First-principles data

Compound; Case; Functional; Remark; Result
OH adsorbed on bare TaC(100); coverage 0.78 per nm², intact; rev-vdW-DF2; the same calculation in r2SCAN+rVV10 missed its lab check; adsorption energy, negative when adsorption is favourable -4.11 eV
CH3 adsorbed on Mo(110) precovered with 8.0 O per nm²; 1.12 nm² cell; rev-vdW-DF2; this method missed its lab check on clean surfaces; "surface binding energy of the adsorbate, Eb (negative if bound) -2.28 eV; coverage-induced change in adsorption energy from the clean surface (positive if weaker) 0.40 eV"
SiMe3(NMe2) adsorbed on Ge(111), with one Cl on each top Ge atom; not dissociated, surface concentration 0.80E14 cm-2; RPBE-D3//r2SCAN+rVV10; not checked against measurements; adsorption energy, negative when adsorption is favourable -0.49 eV
atomic Cl adsorbed on Si-terminated C54-TiSi2(111) precovered with 5.9 I per nm²; lateral cell area: 1.36 nm²; rev-vdW-DF2; "this method missed its lab check on clean surfaces; the surface itself rearranges; the layer has a lower arrangement that the search missed"; "surface binding energy of the adsorbate, Eb (negative if bound) -3.31 eV; coverage-induced change in adsorption energy from the clean surface (positive if weaker) -0.02 eV"
CH₃NCH₂ adsorbed on Si-terminated RhSi(011) (MnP type, axes b < a < c) carrying 12.6 preadsorbed Si per nm²; lateral cell area: 1.58 nm²; r2SCAN+rVV10//rev-vdW-DF2; "the same calculation in rev-vdW-DF2 missed its lab check on clean surfaces; the surface itself rearranges; the search may have missed a lower arrangement of the layer"; "surface binding energy of the adsorbate, Eb (negative if bound) -2.44 eV; coverage-induced change in adsorption energy from the clean surface (positive if weaker) -0.79 eV"
PF3 adsorbed on Rh(100); -; rev-vdW-DF2; this method missed its lab check; "surface binding energy of the adsorbate, Eb (negative if bound) -1.85 eV; formation energy relative to HF(g), PH₃(g) and H₂(g) -3.25 eV"
Ir(Me-amd)(CO)2 adsorbed on Ir(111) precovered with 7.4 Si per nm²; 1.61 nm² cell, Me-amd: N,N'-dimethylacetamidinate; rev-vdW-DF2; "this method missed its lab check on clean surfaces; the surface itself rearranges"; surface binding energy of the adsorbate, Eb (negative if bound) -3.02 eV
adsorbed HCOOH on chd-precovered (1.2 nm⁻²) Ru(101̄5); 1.69 nm² cell, chd: 1,3-cyclohexadiene; r2SCAN+rVV10//rev-vdW-DF2; the same calculation in rev-vdW-DF2 missed its lab check on clean surfaces; surface binding energy of the adsorbate, Eb (negative if bound) -1.36 eV
ScCp3 adsorbed on Al/Sc-terminated Al3Sc(111) precovered with 2.5 (Cp) per nm²; lateral cell area: 2.03 nm²; r2SCAN+rVV10//rev-vdW-DF2; "the same calculation in rev-vdW-DF2 missed its lab check on clean surfaces; the surface itself rearranges; an adsorbed state may be short-lived"; "surface binding energy of the adsorbate, Eb (negative if bound) -0.93 eV; coverage-induced change in adsorption energy from the clean surface (positive if weaker) 0.55 eV"
Hf(NMe2)4 adsorbed on hydroxylated MgO(111), with 13.1 bridging OH per nm²; coverage 1.09 per nm², intact; r2SCAN+rVV10; not checked against measurements; adsorption energy, negative when adsorption is favourable -1.07 eV
C₆H₆(ads) on Si-terminated t-WSi₂(112) with preadsorbed Si (14.5 nm⁻²); lateral cell area: 1.24 nm²; r2SCAN+rVV10//rev-vdW-DF2; "the same calculation in rev-vdW-DF2 missed its lab check on clean surfaces; the layer rearranges into a lower form than its reference; an adsorbed state may be short-lived; the search may have missed a lower arrangement of the layer"; "surface binding energy of the adsorbate, Eb (negative if bound) -1.14 eV; coverage-induced change in adsorption energy from the clean surface (positive if weaker) -0.02 eV"
WF6 adsorbed on hydroxylated monoclinic ZrO2(001), with 7.5 bridging OH per nm²; coverage 0.93 per nm², intact; RPBE-D3//r2SCAN+rVV10; "not checked against measurements; at best metastable, as a reacted form is lower in r2SCAN+rVV10"; adsorption energy, negative when adsorption is favourable -0.65 eV
hexafluorobutadiene adsorbed on bare In0.5Ga0.5As(110); coverage 0.69 per nm², intact; RPBE-D3//r2SCAN+rVV10; "the same calculation in r2SCAN+rVV10 missed its lab check; the alloy is an ordered stand-in"; adsorption energy, negative when adsorption is favourable -0.78 eV
Al(EtCp)(CH3)2 adsorbed on Al/Ru-terminated RuAl(110); -; rev-vdW-DF2; "this method missed its lab check; an adsorbate's ring lies on the surface, and has nearly left its metal"; "surface binding energy of the adsorbate, Eb (negative if bound) -3.14 eV; formation energy E_f with respect to solid aluminum and gaseous CH₄ and H₂ 5.06 eV"
MoO₂Cl₂ on GaN(0001) with one in four top Ga atoms left bare and the other three H-capped; not dissociated, surface concentration 0.95E14 cm-2; r2SCAN+rVV10; "not checked against measurements; the slab has an unscreened polarization field; at best metastable, as a reacted form is lower in r2SCAN+rVV10; a bond of the surface opens"; adsorption energy, negative when adsorption is favourable -1.82 eV
N(CH3)3 adsorbed on Al/Cu-terminated θ-CuAl2(101); -; optB88-vdW//rev-vdW-DF2; the same calculation in rev-vdW-DF2 missed its lab check; "surface binding energy of the adsorbate, Eb (negative if bound) -1.10 eV; formation energy relative to CH₄(g), NH₃(g) and H₂(g) 1.51 eV"